Simulation summary

crystal	symmetry	system	functional	remark	top optical phonon [cm-1]
In2GaAlO6	P-6m2, no. 187	external pressure of 10 GPa	r²SCAN	without LO-TO splitting	797
YSc2InN4	Pmmm	-	PET-OMAD-S (machine-learned potential)	without LO-TO splitting	611